Calculated properties

When Ti2SSe3 in P-1 is calculated with vdW-DF2 (remark: doubtful: it includes the strain energy of another functional's geometry), the enthalpy of formation is -1.25 eV atom⁻¹. When CuLuO2 in R-3m is calculated with SevenNet-l3i5 (machine-learned potential), the enthalpy of formation is -2.46 eV atom⁻¹. We ran HSE on Ga2ZnS2TeSe in P1 and found that its enthalpy of formation is -0.72 eV atom⁻¹. We ran BEEF-vdW on CoPbNaH6 in F-43m and found that its enthalpy of formation is 0.06 eV atom⁻¹. When Sn5C2Si3 in Imm2 is calculated with vdW-DF2, the enthalpy of formation is 0.77 eV atom⁻¹. When Ni5Rh3 in Cmmm is calculated with MACE-MPA-0 (machine-learned potential), the enthalpy of formation is 0.04 eV atom⁻¹. We ran SevenNet-l3i5 (machine-learned potential) on Co5Ta in P-62m and found that its enthalpy of formation is -0.12 eV atom⁻¹. We ran GGA-PBEsol on Pt7Nb6 in R-3m and found that its enthalpy of formation is -0.47 eV atom⁻¹.